Ba2Pd6CuSi [C2/m]
functional: DFT (r2SCAN)
elastic tensor component C46: -8.2 GPa